Calculated properties

Compound & System & Functional & Remark & Specific resistance added to the clean boundary's [fΩ m²] & Specific resistance [fΩ m²] & Mean electron reflection probability [%] & Landauer conductance per area [×10¹⁵ S/m²] \\
\hline
Zn at the (11-21)[1-100] symmetric tilt grain boundary in hcp Ru & substituting for Ru, 1.19 solute atoms per nm² & PBEsol + Landauer transport & the same calculation in r2SCAN missed its lab check on pure metals' clean boundaries; may not be converged & 0.088 & 0.486 & 43.1 & 0.8876 \\
Al in place of Ti at the (101) twin boundary in C54-phase TiSi2 & 1.24 solute atoms per nm², with a the shortest axis and c the longest & r2SCAN + Landauer transport & this method missed its lab check on pure metals' clean boundaries; may not be converged & 0.173 & 1.15 & 42.6 & 0.3692 \\
Mn at the Σ11 (113)[1-10] symmetric tilt grain boundary in bcc Mo & substituting for Mo, 3.04 solute atoms per nm² & r2SCAN + Landauer transport & this method missed its lab check on pure metals' clean boundaries; the functionals differ widely on the added resistance; what a magnetic solute adds depends strongly on the functional; the functionals differ on the solute's moment; may not be converged & 0.116 & 0.973 & 54.3 & 0.5579 \\
Σ7(321)[-111] symmetric tilt GB of CsCl-type NiAl with Ru replacing Al & number of solute atoms per unit GB area = 3.26 nm⁻² & LAK + Landauer transport & the same calculation in r2SCAN missed its lab check on pure metals' clean boundaries; may not be converged & 0.354 & 1.14 & 54.4 & 0.4756 \\
B at the [1-10] Σ19 (331) symmetric tilt GB in fcc Cu & interstitial, 3.59 solute atoms/nm² & LAK + Landauer transport & the same calculation in r2SCAN missed its lab check on pure metals' clean boundaries; may not be converged & 0.047 & 0.311 & 26.4 & 0.8497 \\
Zn at the grain boundary of a Σ7 (321)[-111] symmetric tilt bicrystal of fcc Ir & substitutional solute on the Ir site, 1.21 atoms nm⁻² & LAK + Landauer transport & the same calculation in r2SCAN missed its lab check on pure metals' clean boundaries; may not be converged & 0.001 & 0.817 & 61.7 & 0.7549 \\
F at the Σ3 (112)[1-10] symmetric tilt grain boundary (coherent twin) in bcc W & substitutional solute on the W site, 1.36 atoms nm⁻² & LAK + Landauer transport & the same calculation in r2SCAN missed its lab check on pure metals' clean boundaries; may not be converged & 0.33 & 1.44 & 51.2 & 0.3565 \\
O at the Σ11 (113)[1-10] symmetric tilt grain boundary in fcc Al & interstitial, 2.52 solute atoms/nm² & r2SCAN + Landauer transport & this method missed its lab check on pure metals' clean boundaries; may not be converged & 0.090 & 0.436 & 38.6 & 0.8840 \\
Mg on the Al site at the Σ3 (111)[1-10] symmetric tilt grain boundary of CsCl-type RuAl & number of solute atoms per unit GB area = 3.24 nm⁻² & LAK + Landauer transport & the same calculation in r2SCAN missed its lab check on pure metals' clean boundaries; may not be converged & -0.22 & 1.31 & 64.4 & 0.4933 \\
substitutional Ru (Ni site) at the (011) twin boundary of NiSi in the MnP structure & number of solute atoms per unit GB area = 3.01 nm⁻² & PBEsol + Landauer transport & the same calculation in r2SCAN missed its lab check on pure metals' clean boundaries; may not be converged & 0.43 & 2.21 & 55.7 & 0.2526 \\
Ti substituting for Al at the Σ5 (310)[001] symmetric tilt grain boundary in θ-CuAl2 & 1.1 solute atoms per nm² & PBEsol + Landauer transport & the same calculation in r2SCAN missed its lab check on pure metals' clean boundaries; may include another fault beside the boundary; may not be converged & 0.176 & 0.623 & 37.3 & 0.5993 \\